a-SiO$_{2}$ with a surface OH coverage of 4.1 per nm², reaction [C8H18O3P]* + Mo(CO)6 → [C8H18O3P]Mo(CO)5* + CO at a full inhibitor layer of octylphosphonic acid (bound by OctPO3H2 + OH* → PC8H18O3* + H2O; 4.1 per nm²), less one molecule per cell,, 10 Pa gas pressure, 1.45 nm² cell
functional: transition-state theory on ωB97M-V//r2SCAN+rVV10
remark: not checked against measurements; an unconfirmed saddle; one patch of a glass that a learned potential made; the reference layer relaxed to a lower form; the slab has a lower form; with estimated vibrations
Arrhenius activation energy of the reaction from the adsorbed state at 250 °C: 1.96 eV
log k (base 10, k in s⁻¹) for the surface reaction from the adsorbed state at 250 °C: -6.7
log10 of the reverse rate constant in s⁻¹ at 250 °C: 8.4
log10 of the fraction of impinging molecules that react at 250 °C: -19.1

clean W(110) surface, reaction [C8H18O3P]H* + Hf(NMe2)4 → [C8H18O3P]Hf(NMe2)3* + HNMe2 (Hf(NMe2)4 = tetrakis(dimethylamido)hafnium) at a full inhibitor layer of octylphosphonic acid (bound by OctPO3H2 → PC8H18O3* + ½ H2; 5.4 per nm²), 10 Pa gas pressure, 1.48 nm² cell
functional: transition-state theory on r2SCAN+rVV10
remark: not checked against measurements; from a constrained structure, not a true saddle; with estimated vibrations
Arrhenius activation energy of the reaction from the adsorbed state at 250 °C: 8.50 eV
log10 of the attempt frequency for reaction from the adsorbed state in s⁻¹ at 250 °C: 8.5
log k (base 10, k in s⁻¹) for the surface reaction from the adsorbed state at 250 °C: -73.4
log10 of the fraction of impinging molecules that react at 250 °C: -87.8